Formula, Case, Theory, Remark, Result
gaseous GaCl2(NMe3), name: dichloro(trimethylamine)gallium, B2GP-PLYP-D3(BJ)//ωB97X-D3(BJ), not checked against measurements, vertical IE 7.52 eV; adiabatic IE 6.25 eV; EA (vertical) 1.15 eV; EA_ad 2.16 eV; E(neutral) − E(anion) at the anion's equilibrium geometry 3.13 eV
gaseous IrCl3(OH), name: trichloro(hydroxo)iridium, PBE0-D3(BJ)//ωB97X-D3(BJ), not checked against measurements, vertical IE 10.31 eV; adiabatic IE 9.37 eV; EA (vertical) 3.92 eV; EA_ad 4.08 eV; E(neutral) − E(anion) at the anion's equilibrium geometry 4.25 eV
gaseous SiHEt3, name: triethylsilane, r2SCAN-D4//ωB97X-D3(BJ), not checked against measurements, vertical IE 9.30 eV; adiabatic IE 8.63 eV
gaseous W(CO)5(CNMe), name: pentacarbonyl(methyl isocyanide)tungsten, PBE0-D3(BJ)//ωB97X-D3(BJ), not checked against measurements, vertical IE 7.72 eV; adiabatic IE 7.65 eV
gaseous Ta(NEt2)3, name: tris(diethylamido)tantalum, ωB97M-V//ωB97X-D3(BJ), not checked against measurements, vertical IE 4.91 eV; adiabatic IE 4.70 eV
gaseous GaMe3, name: trimethylgallium (TMGa), CCSD(T)//ωB97X-D3(BJ), -, vertical IE 9.67 eV
gaseous RhCp(CO)(PF3), name: carbonyl(cyclopentadienyl)(trifluorophosphine)rhodium, B2GP-PLYP-D3(BJ)//ωB97X-D3(BJ), not checked against measurements, vertical IE 7.82 eV; adiabatic IE 7.56 eV; EA_ad 0.77 eV; E(neutral) − E(anion) at the anion's equilibrium geometry 1.65 eV
gaseous SnMe3(NSi2H6), name: (disilylamido)trimethyltin, ωB97M-V//ωB97X-D3(BJ), not checked against measurements, vertical IE 8.90 eV; adiabatic IE 8.32 eV
gaseous In(O2CH), name: (formato)indium, CCSD(T)//ωB97X-D3(BJ), not checked against measurements, vertical IE 9.33 eV; adiabatic IE 9.15 eV; EA (vertical) 0.23 eV; EA_ad 0.28 eV; E(neutral) − E(anion) at the anion's equilibrium geometry 0.46 eV
gaseous MoO(Me-amd), "name: (N,N'-dimethylacetamidinato)oxomolybdenum", CCSD(T)//ωB97X-D3(BJ), not checked against measurements, vertical IE 6.64 eV; adiabatic IE 6.31 eV; EA (vertical) 0.23 eV
gaseous SnCl, name: tin monochloride, B2GP-PLYP-D3(BJ)//ωB97X-D3(BJ), not checked against measurements, vertical IE 7.19 eV; adiabatic IE 7.13 eV; EA (vertical) 1.16 eV; EA_ad 1.30 eV; E(neutral) − E(anion) at the anion's equilibrium geometry 1.39 eV
gaseous SnH3(NHMe), name: trihydrido(methylamido)tin, ωB97M-V//ωB97X-D3(BJ), not checked against measurements, vertical IE 8.69 eV; adiabatic IE 7.96 eV